Simulation summary

HfCuSn [F-43m], on the lattice of HfIrSn | HISS+SOC | density of states within about 0.2 eV of the Fermi level 0.424 states/eV per atom | mean Fermi velocity 6.738 10⁵ m/s
Hf₃Fe₂Ni [P4/mmm], under uniaxial strain of +3% in the [100] direction | WC | density of states within about 0.2 eV of the Fermi level 0.891 states/eV per atom | uniaxial stress, positive in tension 5.695 GPa
PdIn₂ [P4/mmm] | r2SCAN meta-GGA | density of states within about 0.2 eV of the Fermi level 0.361 states/eV per atom | mean Fermi velocity 10.32 10⁵ m/s | Drude plasma energy (mean over directions) 7.013 eV | Drude plasma energy (in the basal plane) 6.761 eV | Drude plasma energy (along c) 7.491 eV | resistivity times mean free path, ρλ (mean over directions) 10.82 10⁻¹⁶ Ω m²
SrNiCuGa [R3m] | r2SCAN+rVV10 | density of states within about 0.2 eV of the Fermi level 0.503 states/eV per atom | mean Fermi velocity 5.789 10⁵ m/s